Simulation summary

[r2SCAN meta-GGA] GeO3Zn2 (P6_3mc): electron effective mass = 0.30 mₑ
[PBE+D3(BJ)] AsO4P (Pnma), biaxial ε∥ = -0.8%, (001) plane: frequency of the lowest Γ-point optical mode (negative values denote imaginary frequencies) = 37.73 cm⁻¹